Computed values

W3Ag in P2/m by EAM (force field) => lowest zone-centre optic mode frequency (negative when imaginary) 103.6 cm-1
Pt2AgZn in Pmmm by optB88-vdW => lowest zone-centre optic mode frequency (negative when imaginary) 76.47 cm-1
Al2AsSb in P-4m2, on the lattice of Ga2AsSb by DFT (PBEsol) => lowest zone-centre optic mode frequency (negative when imaginary) 70.39 cm-1
Ru3Co4Ni in Amm2 by SevenNet-l3i5 (machine-learned potential) => lowest zone-centre optic mode frequency (negative when imaginary) 33.76 cm-1
KCuTiN2 in P-4m2 by DFT (PBEsol) => lowest zone-centre optic mode frequency (negative when imaginary) 91.15 cm-1
La2FeAlO6 in Fm-3m by MACE-MPA-0 (machine-learned potential) => lowest zone-centre optic mode frequency (negative when imaginary) -189.8 cm-1
TiPtSi in Pnma, +0.8% (001) biaxial strain by PET-OMAD-S (machine-learned potential) => lowest zone-centre optic mode frequency (negative when imaginary) 75.56 cm-1
CoTiSn in P63/mmc by PET-OMat-S (machine-learned potential) => lowest zone-centre optic mode frequency (negative when imaginary) 94.12 cm-1
BN, free-standing 2D crystal, biaxially strained in plane by +2.4% by GFN1-xTB (tight binding) => lowest zone-centre optic mode frequency (negative when imaginary) 712.0 cm-1
wurtzite AlP in P63mc by r2SCAN+D3(BJ) => lowest zone-centre optic mode frequency (negative when imaginary) 110.1 cm-1, orientationally averaged electronic relative permittivity ε_r,∞ 7.372; vs observed: AlP (F-43m): electronic permittivity = 7.54
NaNiS2 in C2/c by DFT (PBEsol) => lowest zone-centre optic mode frequency (negative when imaginary) 71.35 cm-1
HfZr3C2N2 in Pmm2 by PET-OMat-S (machine-learned potential) => lowest zone-centre optic mode frequency (negative when imaginary) 121.3 cm-1
ordered W0.5Mo0.5S2 in P-6m2, uniaxially strained by +1% along [11-20] by PET-OMAD-S+D3(BJ) (machine-learned potential) => lowest zone-centre optic mode frequency (negative when imaginary) 36.22 cm-1
ScAl5N6 in P3m1 by PET-OMat-S (machine-learned potential) => lowest zone-centre optic mode frequency (negative when imaginary) 90.13 cm-1
HfSnO4 in P-4m2 by DFT (PBE) => lowest zone-centre optic mode frequency (negative when imaginary) 40.99 cm-1
Al2O2Te in I4/mmm by MACE-MPA-0 (machine-learned potential) => lowest zone-centre optic mode frequency (negative when imaginary) -78.13 cm-1